Computed values

Ni(tmeda)Cl adsorbed on Al-terminated Ni2Al3(10-11), tmeda: tetramethylethylenediamine by rev-vdW-DF2 => closest Ni(ads)–Al(surf) contact 2.34 Å, closest N(ads)–Al(surf) contact 2.27 Å, closest Cl(ads)–Al(surf) contact 2.32 Å, r(Ni–N) within the adsorbate 2.11 Å, maximum C-N bond length within the adsorbate 1.50 Å, d_C–C of the adsorbed species 1.52 Å